Simulation summary

Formula	Symmetry	Method	Enthalpy of formation [eV per atom]
tetragonal SrAgIn2Ge	I4mm	PET-MAD-S 1.6 (machine-learned potential)	-0.43